Simulation summary

Crystal, Space group, Case, Method, Remark, Result
the gas-phase dissociative electron attachment e⁻ + TiCl3(NHMe) → TiCl2(NHMe) + Cl⁻, -, -, r2SCAN-D4//ωB97X-D3(BJ), not checked against measurements, "Eth (thermochemical, 0 K) 0.78 eV"
gas-phase reaction Hf(OiPr)4 + HF → HfF(OiPr)3 + iPrOH, -, -, PBE0-D3(BJ), -, absolute value of the TS imaginary frequency 117 cm-1; internuclear distance of the partially broken F-H bond in the activated complex 1.055 Å; internuclear distance of the partially broken Hf-O bond in the activated complex 2.073 Å; d(O-H) of the forming bond in the transition state 1.310 Å; d(Hf-F) of the forming bond in the transition state 2.369 Å
TaC, Fm-3m, Si on Ta's site, optB86b-vdW on r2SCAN geometries, not checked against measurements, "E_sol(Si), μ_Si = E_bulk(Si), μ_Ta = E_bulk(Ta) 3.38 eV"
an isolated pair of neutral Rh and Ir atoms, -, "lowest electronic state found, classical scattering by the repulsive part of the potential, by centre-of-mass energy", scalar-relativistic r2SCAN, not checked against measurements, momentum-transfer cross section at 100 eV 4.90 Å²; momentum-transfer cross section at 300 eV 3.34 Å²; momentum-transfer cross section at 1000 eV 2.01 Å²; momentum-transfer cross section at 3000 eV 1.14 Å²
Ru(0001) (clean surface), -, "reaction CoCp(CO)2 → Co(C5H5)(CO)* + CO* (CoCp(CO)2 = dicarbonyl(cyclopentadienyl)cobalt) at a full inhibitor layer of acetylacetone (enol) (bound by Hacac → C5H7O2* + ½ H2; 2.5 per nm²), less one molecule per cell,, 1.57 nm² supercell", rev-vdW-DF2//r2SCAN+rVV10, not checked against measurements; its electronic state is in doubt, ΔE_rxn (separated reactants → adsorbed products) -2.45 eV
the gas-phase reaction GeH3(OMe) → GeH2 + MeOH, -, -, transition-state theory on r2SCAN-D4//PBE0-D3(BJ), not checked against measurements, "log10 of the first-order rate coefficient at the high-pressure limit, in s⁻¹, at 200 °C -10.4; log10 of the first-order rate coefficient at the high-pressure limit, in s⁻¹, at 300 °C -6.2; log10 of the first-order rate coefficient at the high-pressure limit, in s⁻¹, at 400 °C -3.3"
amorphous In-Ga-Zn-O (In:Ga:Zn = 4:2:3), -, "O atom (bonded to 2 In and 1 Ga; 1.66 Å from the defect) at interstitial H (charge +1; as a hydroxyl; nearest metals Ga at 2.4 Å, In at 2.7 Å, Ga at 2.8 Å, In at 2.8 Å and In at 2.8 Å)", r2SCAN, "not checked against measurements; a learned potential made the glass; without the cell's charged background, about 0.2 eV higher per unit of positive charge; with the core hole its sign may differ", initial-state ΔBE(O 1s) vs. the O mean in the defect-free film -0.17 eV; change in the atom's initial-state O 1s binding energy on introducing the defect 0.45 eV
InGaZnO4 (amorphous), -, "O atom (bonded to 2 In and 2 Zn; 2.54 Å from the defect) at interstitial H (charge +1; as a hydroxyl; nearest metals Zn at 2.5 Å, Zn at 2.5 Å, In at 2.6 Å, Zn at 2.7 Å and Ga at 3.1 Å)", r2SCAN, such values missed their lab check; a learned potential made the glass; includes a lasting rearrangement of the glass, NQCC C_Q for ¹⁷O 1.88 MHz; asymmetry parameter η of the electric field gradient tensor 0.56
initially clean beta-Si3N4(10-10) with 3 O substituted for 2 N at each of 4.5 × 10¹⁴ sites/cm², -, 1.32 nm² surface cell, RPBE//r2SCAN+rVV10, "a rebuilt layer, which a real surface needn't reach; the slab may be too thin", "change in the vacuum level from the unmodified surface, with potentials aligned deep in the slab -0.78 eV"
H-decorated O vacancy near the interface of amorphous SiO2 on amorphous InGaZnO4 (interface model 2), -, 5.7 Å from interface 2 on the amorphous SiO2 side, r2SCAN, one site in one model; one charge is only metastable; the same calculation in HSE06 missed its lab check, +1/0 trap level above the valence band edge of amorphous InGaZnO4 2.93 eV
the gas-phase dissociative electron attachment e⁻ + Mo(PF3) → Mo + PF3⁻, -, -, PBE0-D3(BJ)//ωB97X-D3(BJ), not checked against measurements; a ground state's spin is unsure, "Eth (thermochemical, 0 K) 0.38 eV"
2D monolayer MoS2 with substituted S sites at an areal density of 8.6 nm⁻² (2 O per site), -, "removal of one surface atom as SO2(g), 1.40 nm² surface cell", HSE06//r2SCAN+rVV10, "not checked against measurements; a rebuilt layer, which a real surface needn't reach; an upper bound", "removal energy of the most easily removed site found, with surface species providing any ligands 0.32 eV"
low-k organosilicate glass (SiCOH) with a 2:3 CH3:Si ratio (Si27C18O45H54 supercell), -, "one HCl molecule, at the minimum-energy site of one simulation cell, centre 2.73 Å from the closest atom of the guest-free glass, closest contact H···O = 1.92 Å", r2SCAN on r2SCAN+rVV10 geometries, not checked against measurements; the glass is a bond-switching model, incorporation energy relative to the isolated gas species (negative if bound) -0.30 eV
interstitial H near the interface of pseudomorphic Al0.25Ga0.75N on GaN(0001), -, "2.5 Å into the Al0.25Ga0.75N from interface 1, the Ga face, (0001), of GaN against Al0.25Ga0.75N, bonded to 1 Ga + 1 N at charge +1, bonded to 1 Al + 2 Ga at charge -1", HSE06, one site in one model; its depth differs with its charge, "total spin magnetization in charge state +1 0.00 μB; shortest bond length of the H atom, to N, charge state +1 1.003 Å; IAO charge of the H atom, charge state +1 0.24 e"
"surface-fluorinated β-Ga2O3(010), 11.6 F nm⁻²", -, "reaction Ga* + 3 F* + THF(g) → Ga vacancy + GaF3(THF)(g) at a top Ga atom (originally bonded to 3 F and 2 O), 1.37 nm² surface cell", ωB97M-V//r2SCAN+rVV10, "not checked against measurements; the surface is metastable, as it has a lower form", overall energy of reaction per atom etched 3.44 eV
wurtzite aluminum nitride, "P63mc, no. 186", "Y–vacancy defect pair (Y(Al)–V(Al)), most stable configuration of each charge state", HSE06, its two charges lie on unlike sites or axes; not checked against measurements, "(-/2-) charge transition level above the VBM 2.30 eV; dε(-1/-2)/dP, referenced to the VBM -6 meV/GPa; ∂(E_CBM − ε(-1/-2))/∂P 49 meV/GPa"
chromium–silver neutral-atom pair in isolation, -, "lowest-lying state found, central collision (b = 0), energy in the centre-of-mass frame", scalar-relativistic Hartree-Fock, not checked against measurements, distance of closest approach at 1 eV 2.194 Å; distance of closest approach at 3 eV 1.966 Å; distance of closest approach at 10 eV 1.666 Å; distance of closest approach at 30 eV 1.375 Å; distance of closest approach at 100 eV 1.065 Å; distance of closest approach at 300 eV 0.821 Å
cubic gallium arsenide, -, "Se substitutional on As, q = +1, n_def = 1 × 10²⁰ cm⁻³, no scattering by free carriers", HSE06 (partly with r2SCAN force constants) + T-matrix and Boltzmann transport, the same calculation in r2SCAN missed its lab check on dopants that give free carriers; the defect's scattering is probably a little low, lattice thermal conductivity at 300 K with defect scattering from force-constant changes only 41.3 W/(m K)
O-O bond scission in adsorbed O2 to give 2 O* on Ir(111) precovered by 9.7 O nm⁻², -, surface cell area 1.03 nm², harmonic transition-state theory on rev-vdW-DF2, "this method missed its lab check on clean surfaces' barriers; the barrier may be too high, as the path starts above the reactants' lowest state; the layer rearranges into a higher form than its reference, and a lower one may exist; the search may have missed a lower arrangement of the layer", "log10(k_rev/s⁻¹) at 300 °C, per site at unit coverages 0.6"
cubic In2O3 (Ia-3) doped with 1.9×10²¹ cm⁻³ Mo (6.25% of the In sites), -, "periodic neutral impurity centers of point group -3, first coordination shell of 6 O, pristine r2SCAN lattice vectors, non-SOC calculation", LAK on r2SCAN geometries, "not checked against measurements; another form is close in energy, and other methods may prefer it; dopant states pin the Fermi level, so the carrier count is an estimate", mean energy of the majority-spin Mo d level in the conduction band (above the valence band edge) 2.35 eV; bottom of the majority-spin Mo d level in the conduction band (above the valence band edge) 2.23 eV; top of the majority-spin Mo d level in the conduction band (above the valence band edge) 2.43 eV; filling of the majority-spin Mo d level in the conduction band 99 %; share on Mo of the majority-spin Mo d level in the conduction band 78 %
polar orthorhombic (Pca21) HfO2 with Y on 6.25% of the cation sites and compensating vacancies on 1.56% of the O sites, -, "film orientation (111), +1% biaxial strain, Hf30Y2O63 simulation cell, one quasi-random structure", r2SCAN+rVV10, -, density 10.018 g/cm³; effective polar vibrational mode frequency 293 cm-1
surface reaction C2H4* → CH2CH* + H* on the Al-terminated γ-TiAl(110) surface, -, -, harmonic transition-state theory on RPBE//rev-vdW-DF2, -, "log10(k_rev/s⁻¹) at 300 °C, per site at unit coverages 3.1; log10 of the reactive uptake coefficient per gas-surface collision at T = 300 °C -11.6"
"silicon oxycarbide (amorphous, 9 at% C, 0 at% H, model formula Si42C10O64)", -, "one Ne atom, at the migration bottleneck of one glass model, inside a ring with 14 Si, 1 C and 13 O members, centred 2.97 Å from the nearest atom before gas insertion, tightest contact 2.97 Å from guest Ne to host O", rev-vdW-DF2 on r2SCAN+rVV10 geometries, "not checked against measurements; the glass is a bond-switching model; the top is approximate, as no saddle converged", "permeation activation energy EP (maximum along the most favorable pathway through the glass, measured from the free gas) -0.06 eV; ETS − E_min for diffusion (TS: highest point of the easiest path through the glass, min: lowest-energy site) 0.04 eV"
"CO2 adsorbed on 4H-SiC(0001), with one H on each top Si atom", -, "coverage 1.02 per nm², intact", HSE06-D3//r2SCAN+rVV10, not checked against measurements, adsorbate binding energy Eb (more negative = stronger binding) -0.16 eV